r²SCAN on HSE06 geometries predicts that the Mg-Ti pair ($\mathrm{Mg_{Al}}$–$\mathrm{Ti_{Al}}$) in aluminum nitride (AlN) (charge +1, spin 1/2, about Cs symmetry, nucleus: Al with 4 N at 1.89 Å, 2.87 Å from the atom with the most spin) has a ²⁷Al quadrupolar coupling constant of 1.27 MHz and a Voronoi spin population of the atom of -0.004 electrons.
r²SCAN on HSE06 geometries gives Ru at an interstitial site in alpha-alumina (charge 0, spin 1, about S6 symmetry, nucleus: Al with 6 O at 1.85 to 2.01 Å, 2.81 Å from the atom with the most spin, mean of 6 alike) (remark: the ground state is unsure) a ²⁷Al quadrupolar coupling constant of -1.82 MHz and a Voronoi spin population of the atom of -0.002 electrons.